[hybrid DFT (HSE06)] KNaGeO₃ (space group No. 33): calculated energy band gap = 5.01 eV